Calculated properties

compound  symmetry  system  theory  nearest-neighbour Nb–N distance, charge state -1 [angstrom]  distance of the Nb atom from the lattice site, charge -1 [angstrom]
ordered Ga0.125Al0.875N  Cm  Nb on the Ga site, atomically ordered alloy  r²SCAN  2.09  0.19